Computed values

- RuCs2ClBr5 (I4mm): PET-OMat-S (machine-learned potential) lowest zone-centre optic mode frequency (negative when imaginary) 30.32 cm-1
- BiSnIn (F-43m): PET-OMat-S (machine-learned potential) lowest zone-centre optic mode frequency (negative when imaginary) 63.78 cm-1
- HgZn2Se2Te (Cm), +2.25% shear strain between [100] and [010]: DFT (r2SCAN) lowest zone-centre optic mode frequency (negative when imaginary) 21.34 cm-1
- Fe3WSi2 (P4/mmm), +1.5% uniaxial strain along [100]: HSE12 lowest zone-centre optic mode frequency (negative when imaginary) 103.3 cm-1